Simulation summary

| Formula | System | Method | Remark | (0/-1) charge transition level above the VBM of amorphous Al2O3 [eV] |
|---|---|---|---|---|
| H_i point defect near the interface of a-Al2O3 on a-SiO2 | z = 1.5 Å into a-SiO2 (z = 0 at interface 2), nearest bonded atoms 1 O at q = +1 and 1 Al at q = -1 | HISS | one site in one model; a metastable level in HSE06; its depth differs with its charge; the same calculation in HSE06 missed its lab check | 2.56 |